Calculated properties

At the r2SCAN+U level, Lu₃NiFe₂O₉ (space group No. 9) shows an E_form of -2.7 eV/atom.
According to r²SCAN, magnesium dimolybdate (space group No. 5) has an E_form of -2.3 eV/atom.
In the lab, VO2 (P21/c) shows a formation enthalpy of -715.5 kJ/mol (298 K). At the r2SCAN+U level, VO2(M1) (space group P21/c) shows an E_form of -2.5 eV/atom.
At the r2SCAN+rVV10 level, niobium phosphide (space group No. 194) shows an E_form of -0.8 eV/atom.